## Tm2SiI2 in R-3m
optB86b-vdW results
calculated density: 6.69 g/cm3
energy above the lowest-energy combination of other phases: -33 meV per atom
density of states at the Fermi level: 0.11 per eV per atom

## CoNi$_{7}$ in P4/mmm, tetragonal
DFT (PBE) results
calculated density: 8.95 g/cm3
energy above the lowest-energy combination of other phases: 3 meV per atom
cohesive energy of the solid: 4.79 eV per atom
density of states at the Fermi level: 1.47 per eV per atom

## K$_{2}$CaCrCl$_{6}$ in P$\bar{1}$, triclinic
r2SCAN+rVV10 results
calculated density: 2.51 g/cm3
energy above the lowest-energy combination of other phases: 10 meV per atom
cohesive energy of the solid: 3.79 eV per atom

## Hf2ZnAl3 in R-3m
r2SCAN meta-GGA results
calculated density: 8.30 g/cm3
energy above the lowest-energy combination of other phases: -27 meV per atom
cohesive energy of the solid: 4.66 eV per atom
density of states at the Fermi level: 0.33 per eV per atom

## SrBiO$_{2}$Br in I4mm, tetragonal
optB86b-vdW results
calculated density: 6.50 g/cm3
energy above the lowest-energy combination of other phases: 41 meV per atom

## Ti$_{8}$P$_{15}$ in Pm, monoclinic
r2SCAN meta-GGA results
calculated density: 4.20 g/cm3
energy above the lowest-energy combination of other phases: 30 meV per atom
cohesive energy of the solid: 4.73 eV per atom
density of states at the Fermi level: 0.17 per eV per atom

## iron(III) oxyfluoride (FeOF) in P31m, trigonal
r2SCAN+rVV10 results
calculated density: 4.74 g/cm3
energy above the lowest-energy combination of other phases: 45 meV per atom
cohesive energy of the solid: 4.99 eV per atom
measured: FeOF (rutile, P42/mnm): density 4.56 g/cm³ (X-ray density, X-ray cell)

## Ag$_{2}$SnF$_{6}$ in P$\bar{3}$1m, trigonal
r2SCAN meta-GGA results
calculated density: 5.39 g/cm3
energy above the lowest-energy combination of other phases: -41 meV per atom
cohesive energy of the solid: 3.65 eV per atom

## LiMnF3 in P1
r2SCAN meta-GGA results
calculated density: 3.56 g/cm3
energy above the lowest-energy combination of other phases: 33 meV per atom
cohesive energy of the solid: 4.46 eV per atom

## Sc$_{3}$NiAl$_{5}$ in P$\bar{6}$2m, hexagonal
r2SCAN meta-GGA results
calculated density: 3.45 g/cm3
cohesive energy of the solid: 4.44 eV per atom
density of states at the Fermi level: 0.30 per eV per atom

## sodium tetrahydroxoborate (NaB(OH)$_{4}$) in P2$_{1}$2$_{1}$2$_{1}$, orthorhombic
r2SCAN+rVV10 results
calculated density: 2.11 g/cm3
energy above the lowest-energy combination of other phases: 34 meV per atom
cohesive energy of the solid: 4.44 eV per atom
measured: NaB(OH)4 (triclinic, P-1): density 1.909 g/cm³ (specific gravity)

## hexagonal lanthanum sesquioxide in P$\bar{3}$m1, trigonal
r2SCAN meta-GGA results
calculated density: 6.59 g/cm3
energy above the lowest-energy combination of other phases: -448 meV per atom
cohesive energy of the solid: 6.96 eV per atom
measured: density 6.51 g/cm³ (theoretical full density), cohesive energy 7.04 eV per atom

## Rh2Te in Cmcm
DFT (PBE) results
calculated density: 8.31 g/cm3
energy above the lowest-energy combination of other phases: 29 meV per atom
cohesive energy of the solid: 4.81 eV per atom
density of states at the Fermi level: 0.65 per eV per atom

## CsKFe4O7 in F-43m
r2SCAN meta-GGA results
calculated density: 4.26 g/cm3
energy above the lowest-energy combination of other phases: 83 meV per atom
cohesive energy of the solid: 4.75 eV per atom

## Ag$_{3}$F$_{8}$ in P$\bar{1}$, triclinic
r2SCAN meta-GGA results
calculated density: 4.74 g/cm3
cohesive energy of the solid: 2.63 eV per atom

## (SF$_{2}$)(N$_{3}$S$_{3}$F$_{3}$) in P1, triclinic
r2SCAN+D4 results
calculated density: 2.17 g/cm3
energy above the lowest-energy combination of other phases: 402 meV per atom